{"formula": "TbMg3", "sg": "Fm-3m, #225", "xc": "DFT-PBEsol", "unit-cell parameter a [angstrom]": 7.269, "ρ [g/cm^3]": 4.010, "mean nearest-neighbour distance [angstrom]": 3.147, "shortest interatomic distance d_min [angstrom]": 3.147, "expt.": "a = 7.3 Å (BiF3 type, Mg-rich composition, about 22 at.% Tb)"}
{"formula": "In2Al4As5Sb", "sg": "P3m1", "case": "Ga substituting for Al (site 2 of 4), 1 in 16", "xc": "DFT-r2SCAN", "unit-cell parameter a [angstrom]": 4.161, "unit cell dimension c [angstrom]": 20.60, "avg. dopant–NN distance (4 neighbors) [angstrom]": 2.507, "volume change per atom [%]": 0.018}
{"formula": "CaTi2O4-type magnesium aluminate", "case": "Cd on the Mg site (Cd_Mg), site fraction 1/6", "xc": "DFT-HSE06", "unit-cell parameter a [angstrom]": 2.794, "b lattice parameter [angstrom]": 9.213, "unit cell dimension c [angstrom]": 9.422, "avg. dopant–NN distance (6 neighbors) [angstrom]": 2.237, "volume change per atom [%]": 2.059}
{"formula": "Sb2Se2Te", "sg": "R-3m, #166", "case": "Si on the Te site (Si_Te), site fraction 1/7", "xc": "r²SCAN+D3(BJ)", "unit-cell parameter a [angstrom]": 4.069, "unit cell dimension c [angstrom]": 29.43, "avg. dopant–NN distance (6 neighbors) [angstrom]": 2.826, "volume change per atom [%]": -2.223}
{"formula": "Mn4WV3", "sg": "Pmmm, #47", "xc": "DFT-r2SCAN", "unit-cell parameter a [angstrom]": 2.892, "b lattice parameter [angstrom]": 4.096, "unit cell dimension c [angstrom]": 8.152}
{"formula": "AlNiLa3S7", "sg": "P63, #173", "xc": "DFT-r2SCAN", "remark": "not the ground state", "unit-cell parameter a [angstrom]": 10.10, "unit cell dimension c [angstrom]": 6.188}
{"formula": "Al5InSrBa4", "sg": "P-6m2, #187", "case": "La on the Ba site (La_Ba) (14-fold site), site fraction 1/12", "xc": "DFT-r2SCAN", "unit-cell parameter a [angstrom]": 6.027, "unit cell dimension c [angstrom]": 11.05, "avg. dopant–NN distance (14 neighbors) [angstrom]": 3.536, "volume change per atom [%]": -1.920}
{"formula": "NbWRuCo5", "sg": "Pmm2", "xc": "DFT-r2SCAN", "unit-cell parameter a [angstrom]": 3.619, "b lattice parameter [angstrom]": 3.651, "unit cell dimension c [angstrom]": 7.253}
{"formula": "Ga6P2As3Sb", "sg": "Pmm2", "xc": "DFT-r2SCAN", "unit-cell parameter a [angstrom]": 4.012, "b lattice parameter [angstrom]": 12.05, "unit cell dimension c [angstrom]": 5.652}
{"formula": "L12 TaCo3", "sg": "Pm-3m", "xc": "DFT-PBEsol", "unit-cell parameter a [angstrom]": 3.589, "ρ [g/cm^3]": 12.85, "mean nearest-neighbour distance [angstrom]": 2.538, "shortest interatomic distance d_min [angstrom]": 2.538, "expt.": "a = 3.61 Å (α cP4), density 12.25 g/cm³ (α, Cu3Au type, X-ray density, metastable phase, X-ray diffraction)"}
{"formula": "CoCuLuAs2", "sg": "F222, #22", "xc": "DFT-r2SCAN", "unit-cell parameter a [angstrom]": 5.521, "b lattice parameter [angstrom]": 5.514, "unit cell dimension c [angstrom]": 10.40, "ρ [g/cm^3]": 9.387, "mean nearest-neighbour distance [angstrom]": 2.487, "mean bond length at the As site for 5-fold coordination [angstrom]": 2.395}
{"formula": "AuPd3Ca2Si4", "sg": "P-4m2, #115", "xc": "DFT-r2SCAN", "unit-cell parameter a [angstrom]": 4.242, "unit cell dimension c [angstrom]": 9.852}
{"formula": "Zn4Mg6Sr", "sg": "P-6m2, #187", "case": "Ca on the Mg site (Ca_Mg) (12-fold site), site fraction 1/18", "xc": "DFT-r2SCAN", "unit-cell parameter a [angstrom]": 7.780, "unit cell dimension c [angstrom]": 4.533, "avg. dopant–NN distance (12 neighbors) [angstrom]": 3.262, "volume change per atom [%]": 2.110}
{"formula": "SnGa2I6", "sg": "R3, #146", "xc": "r²SCAN+D3(BJ)", "unit-cell parameter a [angstrom]": 7.382, "unit cell dimension c [angstrom]": 23.21}
{"formula": "ScZr2Zn3", "sg": "P4/mmm", "xc": "DFT-r2SCAN", "unit-cell parameter a [angstrom]": 3.303, "unit cell dimension c [angstrom]": 10.10, "ρ [g/cm^3]": 6.388, "mean nearest-neighbour distance [angstrom]": 2.868, "mean bond length at the Zr site for 8-fold coordination [angstrom]": 2.889}
{"formula": "Ga3Rh4Hf", "sg": "P4/mmm, #123", "xc": "DFT-r2SCAN", "unit-cell parameter a [angstrom]": 4.190, "unit cell dimension c [angstrom]": 6.566}
{"formula": "CuC4NH3I", "sg": "P-1, #2", "case": "Ag on the Cu site (Ag_Cu), site fraction 1/4", "xc": "r²SCAN+D3(BJ)", "unit-cell parameter a [angstrom]": 4.331, "b lattice parameter [angstrom]": 7.507, "unit cell dimension c [angstrom]": 9.040, "mean dopant–nearest-neighbour distance [angstrom]": 2.274, "volume change per atom [%]": 3.152}
{"formula": "BaN3Cl", "sg": "P21/m, #11", "xc": "DFT-HSE06", "unit-cell parameter a [angstrom]": 5.605, "b lattice parameter [angstrom]": 4.531, "unit cell dimension c [angstrom]": 7.915, "ρ [g/cm^3]": 3.619, "mean nearest-neighbour distance [angstrom]": 1.918, "cell angle beta (conventional cell) [degrees]": 101.3}
{"formula": "CsOsNO3", "sg": "Pnma", "case": "P substituting for O (3-fold site), 1 in 12", "xc": "DFT-r2SCAN", "unit-cell parameter a [angstrom]": 8.654, "b lattice parameter [angstrom]": 7.131, "unit cell dimension c [angstrom]": 8.395, "mean dopant–nearest-neighbour distance [angstrom]": 2.183, "volume change per atom [%]": 4.434}
{"formula": "Mo2NbTi", "sg": "F-43m, #216", "xc": "DFT-r2SCAN", "unit-cell parameter a [angstrom]": 6.374}
{"formula": "Cd3SeTe2", "sg": "Cm", "case": "Bi substituting for Te (site 3 of 4), 1 in 12", "xc": "DFT-r2SCAN", "unit-cell parameter a [angstrom]": 15.13, "b lattice parameter [angstrom]": 4.473, "unit cell dimension c [angstrom]": 12.97, "avg. dopant–NN distance (4 neighbors) [angstrom]": 2.844, "volume change per atom [%]": 0.311}
{"formula": "Pd12In3Sn", "sg": "P4/mmm", "case": "Zn substituting for In (site 1 of 2), 1 in 6", "xc": "DFT-r2SCAN", "unit-cell parameter a [angstrom]": 3.998, "unit cell dimension c [angstrom]": 15.83, "avg. dopant–NN distance (12 neighbors) [angstrom]": 2.780, "volume change per atom [%]": -1.082}
{"formula": "Al3CuAg3", "sg": "I4mm, #107", "case": "Co on the Ag site (Co_Ag) (next to 4 Ag, 5 Al and 4 Cu), site fraction 1/15", "xc": "DFT-r2SCAN", "unit-cell parameter a [angstrom]": 2.993, "unit cell dimension c [angstrom]": 23.81, "avg. dopant–NN distance (13 neighbors) [angstrom]": 2.754, "volume change per atom [%]": -1.629}
{"formula": "Cu5Se2O", "sg": "P21/m, #11", "case": "S on the Se site (S_Se), site fraction 1/8", "xc": "DFT-PBEsol", "unit-cell parameter a [angstrom]": 3.820, "b lattice parameter [angstrom]": 11.49, "unit cell dimension c [angstrom]": 6.089, "avg. dopant–NN distance (6 neighbors) [angstrom]": 2.459, "volume change per atom [%]": -0.725}
{"formula": "MgHg3Se2Te2", "sg": "Pmm2", "xc": "DFT-r2SCAN", "unit-cell parameter a [angstrom]": 4.512, "b lattice parameter [angstrom]": 4.519, "unit cell dimension c [angstrom]": 12.46}
{"formula": "IrRhCoAl3", "sg": "P4mm", "xc": "DFT-r2SCAN", "unit-cell parameter a [angstrom]": 2.948, "unit cell dimension c [angstrom]": 8.759}
{"formula": "CaWO4", "sg": "C2/c", "case": "Co substituting for W, 1 in 4", "xc": "DFT-HSE06", "unit-cell parameter a [angstrom]": 5.227, "unit cell dimension c [angstrom]": 11.47, "avg. dopant–NN distance (4 neighbors) [angstrom]": 1.663, "volume change per atom [%]": -0.780}
{"formula": "Ti6Ge2Pt", "sg": "P-62m, #189", "xc": "DFT-r2SCAN", "unit-cell parameter a [angstrom]": 7.190, "unit cell dimension c [angstrom]": 3.301, "ρ [g/cm^3]": 7.051, "mean nearest-neighbour distance [angstrom]": 2.631, "mean bond length at the Ge site for 9-fold coordination [angstrom]": 2.711}
{"formula": "Tl6SBr4", "sg": "P4/mnc, #128", "xc": "DFT-r2SCAN", "unit-cell parameter a [angstrom]": 8.812, "unit cell dimension c [angstrom]": 9.437}
{"formula": "ferroelectric LiNbO3", "sg": "R3c", "case": "Se substituting for Nb, 1 in 8", "xc": "DFT-HSE06", "unit-cell parameter a [angstrom]": 5.126, "unit cell dimension c [angstrom]": 13.90, "avg. dopant–NN distance (6 neighbors) [angstrom]": 2.015, "volume change per atom [%]": 0.166}
{"formula": "AgScBa2O4", "sg": "P4/mmm, #123", "xc": "DFT-r2SCAN", "unit-cell parameter a [angstrom]": 4.128, "unit cell dimension c [angstrom]": 8.415}
{"formula": "InTi", "case": "(001) slab, t_film ≈ 10 Å, surface ∥ parent {10-10}_hex", "xc": "DFT-PBEsol", "unit-cell parameter a [angstrom]": 2.996, "b lattice parameter [angstrom]": 4.851, "mean nearest-neighbour distance [angstrom]": 2.910, "thickness excluding van der Waals radii [angstrom]": 8.604}